Calculations on the ligand transfer O* + COF2 → O-COF* + F*, which hands F to a top Y atom (originally bonded to 5 O) on bare bixbyite Y2O3(111) surface (1.94 nm² supercell) with r2SCAN+rVV10 (remark: the saddle covers only a later part of the step) yield a Bader charge of the reacting Y at the TS of 2.22 e, a Bader charge of the reacting O at the TS of -1.36 e, a Bader charge of the reacting C at the TS of 2.35 e and a Bader charge of the reacting F at the TS of -0.82 e.